NaLiNi3Ga5 (P4/nmm) / r²SCAN+rVV10 / crystallographic density Dx: 6.71 g cm⁻³ / signed distance to the hull of all other phases (positive above): 90 meV atom⁻¹ / cohesive energy per atom: 3.55 eV/atom / electronic density of states at the Fermi level N(EF): 0.35 per eV per atom
LiMgZrAl (F-43m, No. 216) / r2SCAN meta-GGA / average volume per atom: 19.0 A^3/atom
NiCu2Be2Ga (I4/mmm, No. 139) / r2SCAN meta-GGA / magnetic moment per atom: 0.00 μB per atom
Nb5SbSe3 (Cm, No. 8) / r²SCAN+rVV10 / bulk modulus K: 120 GPa
ZrTe2O8 (P2/c) / r2SCAN meta-GGA / bulk modulus K: 97 GPa
Ni3In2Si3O12 (Pnma, No. 62) / r2SCAN meta-GGA / magnetic moment per atom: 0.00 μB per atom
BeSiB2As4 (I-4, No. 82) / HSE06 hybrid DFT / enthalpy of formation: -0.13 eV/atom
Mn3ZnB4 (Pmmm, No. 47) / DFT (PBEsol) / average volume per atom: 8.3 A^3/atom
Sc2NCl2 (R-3m) / r²SCAN+rVV10 (remark: the magnetic order is undecided) / magnetic moment per atom: 0.08 μB per atom
LiCuO (I4/mmm) / DFT (PBEsol) / shear modulus G: 35 GPa / Young's modulus of elasticity: 91 GPa
Ag15CuTaP15N32 (I-4, No. 82) / r²SCANh / crystallographic density Dx: 6.48 g cm⁻³ / signed distance to the hull of all other phases (positive above): 116 meV atom⁻¹
Ni9Ir2Zn (P-3m1, No. 164) / r2SCAN meta-GGA / maximum local magnetic moment: 0.83 Bohr magnetons / spontaneous magnetization: 0.70 T / absolute DOS spin polarization at EF: 64 % / E(lowest non-FM order) − E(FM): 24 meV per magnetic atom
Cu3SbTe4 (Pmn21, No. 31) / r2SCAN meta-GGA / crystallographic density Dx: 6.14 g cm⁻³ / signed distance to the hull of all other phases (positive above): 23 meV atom⁻¹ / cohesive energy per atom: 2.99 eV/atom / electronic density of states at the Fermi level N(EF): 0.40 per eV per atom
Ni2ZnGaGe2 (R3m, No. 160) / r2SCAN meta-GGA / crystallographic density Dx: 7.46 g cm⁻³ / cohesive energy per atom: 3.77 eV/atom / electronic density of states at the Fermi level N(EF): 0.359 per eV per atom
LiCaMg4Cr4Si5O20(AsO4) (I-4c2, No. 120) / r²SCAN+U / average volume per atom: 10.1 A^3/atom
Ca3InTe4 (P4/nmm, No. 129) / r2SCAN meta-GGA / shear modulus G: 24 GPa / Young's modulus of elasticity: 61 GPa